DFT results

1. Cu2IrO4 in P2/m: r²SCAN maximum local magnetic moment 0.56 Bohr magnetons, saturation magnetization 0.00 T, magnitude of the spin polarization at the Fermi level 0.00 %, energy advantage of parallel spin alignment over the best alternative arrangement -16 meV per magnetic atom